Calculated properties

According to PBEsol, MnRu2PtNi4 [P4/mmm] has an elastic stiffness coefficient c13 of 200.9 GPa, an elastic stiffness coefficient c33 of 324.3 GPa, an elastic stiffness coefficient c44 of 161.4 GPa, a maximum site-projected spin moment of 2.552 μ_B, an isotropic Poisson ratio (VRH) of 0.301 and a longitudinal acoustic velocity (polycrystalline average) of 5.770 km/s.
According to N12, SrHSeBr [#186] has an elastic stiffness coefficient c13 of 15.23 GPa, an elastic stiffness coefficient c33 of 17.10 GPa, an elastic stiffness coefficient c44 of 10.89 GPa and an isotropic Poisson ratio (VRH) of 0.422.